Computed values

B at the Σ7 (111) twist grain boundary in fcc Cu, one solute atom per 1.16 nm² by DFT-r2SCAN (remark: not checked against measurements) => free-surface segregation energy of an interstitial solute in bulk copper (Cu), solute at its post-cleavage position without relocation (negative if favourable) 0.26 eV